DFT results

We ran HSE06 on r²SCAN geometries on an O atom (bonded to 1 In and 3 Ga; 3.97 Å from the defect) at interstitial H (charge +1; as a hydroxyl; nearest metals Ga at 2.4 Å, In at 2.6 Å, Zn at 2.7 Å, Zn at 2.7 Å and Ga at 2.9 Å) in a-InGaZnO₄ cooled at a rate of 3 × 10¹² K/s (remark: such values missed their lab check; a learned potential made the glass) and found that its ¹⁷O quadrupolar coupling constant C_Q is -3.26 MHz.